Simulation summary

Mg7Al22O40 in Cm
functional: DD-RSH-CAM
computed DD-RSH-CAM minimum direct gap minus fundamental gap: 0.00 eV

Cs5P2I(0 0 1) surface in I4/mcm
functional: the study of adsorption in HSE06+D4 (starting from r2SCAN+rVV10's structures)
adsorption energy E_ads of CO calculated using HSE06 with the D4 dispersion correction: -0.23 eV

Zr2SiAsTe2 in P-4m2
functional: r2SCAN meta-GGA
magnetic moment per atom: 0.00 μ_B/atom

C1b MnAuSn, elements: metals
functional: r2SCAN meta-GGA
E_form of the lowest-energy stoichiometric antisite pair: 1.61 eV

SrRh2Si2 in I4/mmm
functional: r2SCAN meta-GGA
magnetic moment per atom: 0.00 μ_B/atom

TaNiAs in Pnma, (112) surface
functional: RPBE
ΔE_H (RPBE): -0.771 eV

Pb18TiSiO22 in I4
functional: HSE06+D3
computed electronic band gap: 2.56 eV

CaLaCrMoO6(0 1 0) surface in Pc
functional: PET-MAD
adsorption energy of intact CH4 from a machine-learned potential, with geometries optimized by the same potential: -0.37 eV

alpha-Sb2Te3
functional: optB86b-vdW
exfoliation energy normalised by in-plane area: 24.9 meV/Å^2
depth of the highest occupied state below the vacuum level in an isolated layer: 5.117 eV
isolated-layer net areal moment density m/A: 0 μB per nm²
computed minimum vertical gap of the isolated monolayer minus its band gap: 0.11 eV
computed bulk-to-monolayer band-gap widening: 0.74 eV

β-V2N(10-11) surface
functional: r2SCAN meta-GGA
specific surface energy: 2.95 J/m^2

Ag2Ga2TeS3 in C2
functional: r2SCAN meta-GGA
computed electronic band gap: 1.31 eV

Na2Pb2S3 in C2/m
functional: r2SCAN+rVV10
magnetic moment per atom: 0.00 μ_B/atom